Calculated properties

Task: estimate the r2SCAN+D3(BJ) result for Sm3InN (Pm-3m).
Answer: electronic density of states near the Fermi level (within about 0.2 eV) 2.500 states/eV per atom, spin polarization near the Fermi level 63.72 % and largest on-site spin moment 5.255 Bohr magnetons

Task: estimate the PBE result for NaCoO2 (Pmmn).
Answer: formation energy from the elements -1.1 eV atom⁻¹